DFT results

We ran ωB97X-D3(BJ) on the gas-phase protolysis Cu(acac)2 + CH3CH(CH3)OH → Cu(CH3CH(CH3)O)(acac) + Hacac (Hacac: acetylacetone (enol), acac: acetylacetonate) and found that its length of the new copper–oxygen bond in the first reaction product is 1.77 angstrom, its Mayer bond order of the new Cu-O bond in the first product is 0.98, its Hirshfeld atomic charge of copper in product 1 is 0.62 e, its length of the new hydrogen–oxygen bond in the second reaction product is 1.01 angstrom and its Mayer's bond order for the new hydrogen-oxygen bond in the second-listed product is 0.86. When the gas-phase protolysis Cu(acac)2 + (CH3)3CNH2 → Cu((CH3)3CNH)(acac) + Hacac (Hacac: acetylacetone (enol), acac: acetylacetonate) is calculated with ωB97X-D3(BJ), the r(Cu–O) of the reacting bond in the first reactant is 1.92 angstrom, the MBO of the reacting Cu–O bond in reactant 1 is 1.16, the Cu Hirshfeld charge (first reactant) is 0.65 e, the bond distance d(H–N) (reactant 2, reacting bond) is 1.02 angstrom and the Mayer's bond order for the reacting hydrogen-nitrogen bond in the second-listed reactant is 0.99. We ran ωB97X-D3(BJ) on the gas-phase protolysis Cu(P(CH3)3)(acac) + N2H4 → Cu(P(CH3)3)(NH2NH) + Hacac (Hacac: acetylacetone (enol), acac: acetylacetonate) and found that its r(Cu–O) of the reacting bond in the first reactant is 1.99 angstrom, its MBO of the reacting Cu–O bond in reactant 1 is 0.83, its Cu Hirshfeld charge (first reactant) is 0.29 e, its bond distance d(H–N) (reactant 2, reacting bond) is 1.02 angstrom and its Mayer's bond order for the reacting hydrogen-nitrogen bond in the second-listed reactant is 0.99. When the gas-phase ligand exchange Cu(acac)2 + BCl3 → Cu(acac)Cl + BCl2OC(CH3)(CHC(CH3)(O)) (acac: acetylacetonate) is calculated with ωB97X-D3(BJ), the r(Cu–O) of the reacting bond in the first reactant is 1.92 angstrom, the MBO of the reacting Cu–O bond in reactant 1 is 1.16, the Cu Hirshfeld charge (first reactant) is 0.65 e, the bond distance d(B–Cl) (reactant 2, reacting bond) is 1.74 angstrom, the Mayer's bond order for the reacting boron-chlorine bond in the second-listed reactant is 1.33 and the Hirshfeld charge of the boron atom in the second reactant is 0.16 e. We ran ωB97X-D3(BJ) on the reactant complex of the gas-phase protolysis Cu(hfac)(vtms) + H2O2 → Cu(vtms)(OOH) + Hhfac (singlet; Hhfac: hexafluoroacetylacetone (enol), hfac: hexafluoroacetylacetonate, vtms: vinyltrimethylsilane, SiC5H12) and found that its Cu–O distance (bond broken in the reaction) is 1.99 angstrom, its Mayer bond order for the copper–oxygen bond that undergoes cleavage in the reaction is 0.74, its H–O distance (bond broken in the reaction) is 0.98 angstrom, its Mayer bond order for the hydrogen–oxygen bond that undergoes cleavage in the reaction is 0.95, its d(Cu–O) for the bond formed by the reaction is 2.54 angstrom and its Mayer bond index of the Cu-O bond that the reaction creates is 0.11.